{"compound": "pristine Ru(0001)", "system": "surface Ru atom (bonded to 9 Ru, and to 2 C and Ru of the adsorbate; level with the adsorbate-free surface's top heavy atom) beside the adsorbed product of the step Ru(dmbd)(CO)3 → Ru(dmbd)(CO)2* + CO* (dmbd = 2,3-dimethylbutadiene), surface coverage 0.99 nm⁻²", "method": "RPBE ΔSCF on r2SCAN+rVV10 geometries", "remark": "its lab check passed, but had no case like this; the product may have lower forms", "binding energy of the Ru 3d5/2 photoemission line (zero at the Fermi level, calibrated using one measured line) [eV]": 279.82, "EB(Ru 3d5/2) − EB(substrate Ru 3d5/2) [eV]": -0.18}